Task: estimate the PBE result for a Se substitutional on P (Se$_\text{P}$) in B$_4$P$_3$N in P$\bar{4}$3m (1 out of 12).
Answer: substitution energy E$_{sub}$ 2.29 eV

Q: What does r2SCAN give for a Ca substitutional on Sc (Ca$_\text{Sc}$) in ScLuSi$_2$O$_7$ in C2 (1 out of 4) (remark: doubtful: it includes the strain energy of another functional's geometry)?
A: The substitution energy E$_{sub}$ is 4.10 eV.